{"formula": "the reaction SiI2N(CH3)2* → N(CH3)2* + SiI2* on Si-terminated HfSi(210) (axes b < c < a)", "xc": "optB88-vdW//rev-vdW-DF2", "remark": "the same calculation in rev-vdW-DF2 missed its lab check; only an estimate, as no saddle converged", "forward activation barrier from the adsorbed reactant [eV]": 0.31}
{"formula": "Al(acac)Cl₂* → AlCl₂* + acac* on the Al-terminated Ni₂Al₃(10-11) surface", "case": "acac: acetylacetonate", "xc": "optB88-vdW//rev-vdW-DF2", "remark": "the same calculation in rev-vdW-DF2 missed its lab check; DFT didn't follow the whole path", "forward activation barrier from the adsorbed reactant [eV]": 1.23, "apparent activation barrier, referenced to the gas-phase reactant [eV]": -1.72}